First-principles data

compound & case & functional & remark & core-level Ga 2p binding-energy shift (relative to its element's mean in the defect-free film) [eV] \\
\hline
a-InGaZnO$_{4}$ cooled at a rate of 3 × 10¹² K/s & Ga atom (neighbours O at 1.84, 1.84, 1.86 and 1.87 Å; nearest metal Zn at 3.17 Å), defect-free, quenched sample 3 & HSE06 ΔSCF on r²SCAN geometries & not checked against measurements; a learned potential made the glass & -0.28 \\